First-principles data

## a free-standing (101) film of 6 cation layers cut from tetragonal (P42/nmc) HfO2, indexed on a 3.6 × 3.6 × 5.2 Å cell, bare, doped with 1 Be for Hf and 1 O vacancy per 45 Å² cell, dopants in the second cation layer
r²SCAN+rVV10 results
remark: this method missed its lab check; the doped film is only metastable; the doped film is only metastable with the dopants in the middle
segregation energy from the film's middle (negative if favorable): -1.524 eV per Be